First-principles data

formula  symmetry  case  method  remark  result
RhSb  -  slab model of the (001) surface, about 10 Å thick  HSE06  doubtful  average DOS within approximately ±0.2 eV of the Fermi level 0.291 states/eV per atom
Al8Ir2Rh  -  slab model of the (001) surface, about 11 Å thick (on the ordered crystal's own axes), with Ti for the outermost Al  r²SCAN  doubtful  WF 4.43 eV
HfRuSi  Pnma, No. 62  -  HSEsol  -  average DOS within approximately ±0.4 eV of the Fermi level 0.196 states/eV per atom
(100)-oriented As2BaCdSr surface  Cmc21, No. 36  6.7 Å film  r²SCAN  -  surface energy γ 0.87 J/m2
epsilon-HFeO2  Pmn21  (100) surface, 8.3 Å film  LDA  -  average DOS within approximately ±0.2 eV of the Fermi level 0.853 states/eV per atom; spin polarization near the Fermi level -40.78 %; largest single-site spin moment (m_max) 3.533 Bohr magnetons
Al7P5Sb2  Cm, No. 8  -  HSE06  -  computed largest E_g near the Fermi energy 0.779 eV; computed energy of the lowest unoccupied state relative to the highest occupied state 0.779 eV
Bi5SbSe2Te7  P1, No. 1  point defect Bi_Te^× (site 6 of 7), 30-atom cell, from the pure elements  rVV10  -  formation energy E_f 1.20 eV
Cd3SeTe2  P-4m2, No. 115  point defect I_Te (site 2 of 3), 1 in 8  PET-MAD-S 1.6+D3(BJ) (machine-learned potential)  -  ΔE_sub 0.26 eV
Zn2SiO4  I-42m  -  PBEsol  without LO-TO splitting  highest optical phonon frequency at Γ 892 1/cm
AsClNbO5Rb  P4/nmm, No. 129  point defect V_Rb^×, 36-atom cell  PBEsol  -  net magnetic moment of the simulation cell (spin only) 1 Bohr magnetons; largest single-site spin moment (m_max) 0.171 Bohr magnetons
(110)-oriented Cu4Mo surface  I4/mmm, No. 139  5.4 Å film  PBEsol  -  average DOS within approximately ±0.2 eV of the Fermi level 0.766 states/eV per atom
(010)-oriented AsBa2NZn surface  P21/m, No. 11  4.1 Å film  HISS  -  computed E_g^dir 1.470 eV